Computed values

Crystal	Case	Method	Remark	Result
hydroxylated monoclinic ZrO2(-111), with 4.5 bridging OH per nm², carrying the product of Mo(CO)6 → Mo(CO)5* + CO	reaction Mo(CO)5* + H2 → Mo(CO)4(H2)* + CO, 1.33 nm² cell	ωB97M-V//r2SCAN+rVV10	not checked against measurements	ΔE, separated reactants → adsorbed products 0.67 eV; overall reaction energy, separated reactants to separated products 0.82 eV; E<sub>des</sub> of the gaseous product 0.16 eV
elementary step SiH<sub>2</sub>F<sub>2</sub>* + * → SiHF<sub>2</sub>* + H* on CoSi<sub>2</sub>(111) with Si termination	-	RPBE//rev-vdW-DF2	not checked against measurements	reaction energy for separately adsorbed reactants and products -0.74 eV
reaction Ni(tmeda)* + O* → Ni(CH3N(CH3)CH2CHN(CH3)CH3)* + OH* on Ni(111)	tmeda: tetramethylethylenediamine	optB88-vdW//rev-vdW-DF2	this method puts whole depositions too far uphill	reaction energy for separately adsorbed reactants and products 0.70 eV
dissociation of adsorbed CH<sub>3</sub>NH into adsorbed CH<sub>3</sub>N and H on Mo(321)	-	RPBE//rev-vdW-DF2	not checked against measurements	reaction energy for separately adsorbed reactants and products -0.37 eV
SiHI<sub>3</sub>(a) → SiHI<sub>2</sub>(a) + I(a) step on the C49-TiSi<sub>2</sub>(021) slab terminated by Si (bulk cell with a < c < b)	-	RPBE//rev-vdW-DF2	not checked against measurements; the surface itself rearranges	reaction energy for separately adsorbed reactants and products -0.94 eV
cyclo[CH(SiH<sub>2</sub>)CHCHCHCH](a) → cyclo[CH(SiH)CHCHCHCH](a) + H(a) step on a TaSi<sub>2</sub>(10-12) slab with Si termination	-	RPBE//rev-vdW-DF2	not checked against measurements	reaction energy for separately adsorbed reactants and products -0.04 eV
bare Ru(0001)	reaction [C4H10O3P]H* + HfCl4 → [C4H10O3P]HfCl3* + HCl at a full inhibitor layer of butylphosphonic acid (bound by BuPO3H2 → PC4H10O3* + ½ H2; 5.7 per nm²), 1.57 nm² cell	rev-vdW-DF2//r2SCAN+rVV10	not checked against measurements; a chelated product may be lower; the reference layer relaxed to a lower form; the separated products may be too high	overall reaction energy, separated reactants to separated products 1.67 eV
a-Ta<sub>2</sub>O<sub>5</sub> (4.7 OH/nm²)	reaction [C6H5N]H* + Ru(EtCp)2 → [C6H5N]Ru(EtCp)* + EtCpH (Ru(EtCp)2 = bis(ethylcyclopentadienyl)ruthenium) at a full inhibitor layer of aniline (bound by aniline + OH* → C6H6N* + H2O; 3.9 per nm²), 1.27 nm² cell	ωB97M-V//r2SCAN+rVV10	not checked against measurements; one patch of a glass that a learned potential made; the separated products may be too high; the slab has a lower form	overall reaction energy, separated reactants to separated products 2.33 eV
loss of one H atom from adsorbed SiHF<sub>3</sub> to the Co/Si-terminated CoSi(100) surface, leaving SiF<sub>3</sub>* and H*	-	r2SCAN+rVV10//rev-vdW-DF2	not checked against measurements; the slab's lower magnetic state isn't used	reaction energy for separately adsorbed reactants and products 0.07 eV
surface step RhF<sub>6</sub>* + H* → RhF<sub>5</sub>* + HF* on the (111) face of rhodium	-	RPBE//rev-vdW-DF2	this method puts whole depositions too far uphill	reaction energy for separately adsorbed reactants and products -0.80 eV
the reaction MoCl5* + H* → MoCl4* + HCl* on Si-terminated tetragonal MoSi2(112)	-	r2SCAN+rVV10//rev-vdW-DF2	this method puts whole depositions too far uphill	reaction energy for separately adsorbed reactants and products 1.31 eV
otherwise hydrogen-covered silicon (001)-(2×1) surface with SB steps in the rebonded configuration	reaction SiCl2(g) → SiCl2* (addition to dangling bonds; the Si atom bridges the two sites) at two neighbouring rebonded atoms at a step's foot (bare Si and bare Si), 4.73 nm² cell	RPBE//r2SCAN+rVV10	not checked against measurements	reaction energy from separated reactants to product -2.46 eV